First-principles data

We ran ωB97X-D3(BJ) on the transition state for the oxidative addition reaction RhH(CO)$_3$ + PH$_3$ → RhH$_2$(PH$_2$)(CO)$_3$ in the gas phase (singlet path) and found that its breaking P–H bond length is 1.73 Å, its Mayer bond order of the breaking P–H bond is 0.47, its length of the forming Rh–P bond is 2.46 Å, its Rh–P Mayer bond order (forming bond) is 0.66, its length of the forming Rh–H bond is 1.66 Å and its Rh–H Mayer bond order (forming bond) is 0.48.